According to hybrid DFT (HSE06), neutral Zn on the Mn site (Zn_Mn) in MnZnF4 (space group No. 30) (calculated in a cell of 24 atoms) (remark: not the ground state) has a computed width of the largest electronic gap close to E_F of 3.804 eV, a computed highest occupied to lowest unoccupied eigenvalue gap of 3.804 eV, a total spin moment per cell of 15 Bohr magnetons and a highest spin magnetic moment among all atomic sites of 4.450 Bohr magnetons.
At the r2SCAN+SOC level, neutral Pd on the Rh site (Pd_Rh) in Sc4Rh2PdZn (space group No. 166) (calculated in a cell of 32 atoms) shows a density of states N(E) averaged over approximately E_F ± 0.4 eV of 0.559 states/eV per atom.
At the DFT (r2SCAN) level, La2Cr4Si3GeC2 (space group No. 107) (remark: doubtful: it includes the strain energy of another functional's geometry) shows a formation energy referenced to the P4/mmm phases of LaCr2Si2C and LaCr2Ge2C of 2.337 meV/atom.
According to r2SCAN+D3(BJ), a neutral K vacancy defect (Vac_K) (site 3 of 3) in RbK3Ag2Sb2 (space group No. 6) (calculated in a cell of 32 atoms) has a highest spin magnetic moment among all atomic sites of 0.115 Bohr magnetons.
According to PBEsol+SOC, a (110) slab of Sc2HfGa (space group No. 123) (thickness t = 4.5 Å) (remark: doubtful: it includes the strain energy of another functional's geometry) has a surface energy σ of 1.36 J/m2.
According to DFT (PBEsol), BaSrY2F10 (space group No. 12) has a mean atomic volume of 20.2 Å³ per atom.
At the r2SCAN+D3(BJ) level, Bi4TeS5 (space group No. 31) shows a heat of formation of -0.43 eV/atom.
According to DFT-LDA, a neutral S self-interstitial (S_i) in Hf3ZrS7Te (space group No. 6) (calculated in a cell of 24 atoms) has a density of states N(E) averaged over approximately E_F ± 0.4 eV of 0.148 states/eV per atom.
According to DFT (PBEsol), InAu2SbBi2 (space group No. 8) has a mean atomic volume of 26.4 Å³ per atom.
According to r2SCAN+rVV10, a neutral Zn vacancy defect (Va_Zn) in ZnVF5 (space group No. 15) (calculated in a cell of 28 atoms) has a computed width of the largest electronic gap close to E_F of 2.506 eV and a computed highest occupied to lowest unoccupied eigenvalue gap of 0.047 eV.
According to rSCAN, Hf substituting for La (Hf_La) in MgLa2SnO6 (space group No. 148) (1/6 substitution) has a total spin moment per cell of 1 Bohr magnetons and a highest spin magnetic moment among all atomic sites of 0.354 Bohr magnetons.
According to hybrid DFT (HSE06), neutral Sb on the Hf site (Sb_Hf) in Hf3Ti7Ga3Sb3 (space group No. 189) (calculated in a cell of 32 atoms) has a density of states N(E) averaged over approximately E_F ± 0.4 eV of 0.541 states/eV per atom.